DFT results

Bi(0001) in contact with fluorite-structured CdF2(110) / r2SCAN+rVV10 with HSE06 band edges / barrier height ΦBn 1.04 eV
YGa6/AlGaSb2(001) Schottky contact / r2SCAN with HSE06 band edges (remark: this method failed its lab check) / barrier height ΦBn 0.22 eV / barrier height ΦBp 0.63 eV
TiC on InP(001) / r2SCAN with HSE06 band edges (remark: this method failed a lab check: a barrier's change between two contacts on one III–V crystal; this method failed a lab check: a barrier's change between two nitrides or other such compounds on Si or Ge) / barrier height ΦBn 0.13 eV / barrier height ΦBp 1.20 eV
cubic YP(100) contact on SiO2(001) [P41212] / r2SCAN+rVV10 with HSE06 band edges (remark: this method failed a lab check: a barrier's change between two metals on one substrate) / barrier height ΦBn 3.37 eV / barrier height ΦBp 4.19 eV